| Compound | System | Method | Remark | Mean cation Bader charge q$_{Bader}$ in cation plane 1 [e] | Mean cation Bader charge q$_{Bader}$ in cation plane 2 [e] | Mean cation Bader charge q$_{Bader}$ in cation plane 3 [e] | Mean cation Bader charge q$_{Bader}$ in cation plane 4 [e] | Mean cation Bader charge q$_{Bader}$ in cation plane 5 [e] | Mean cation Bader charge q$_{Bader}$ in cation plane 6 [e] |
|---|---|---|---|---|---|---|---|---|---|
| TiB$_{2}$/o-ZrO$_{2}$/TiB$_{2}$ stack in short circuit ((001)-oriented Pca2_1 film, Ti-terminated (0001) electrodes) | film thickness 8 cation planes, AlB$_{2}$-type TiB$_{2}$ electrodes strained to the film, sharp interfaces, single domain, cubic fluorite reference for P, plane index increasing in the direction of P | r²SCAN+rVV10 | not checked against measurements; the film became distorted at an interface | 2.24 | 2.67 | 2.68 | 2.68 | 2.68 | 2.64 |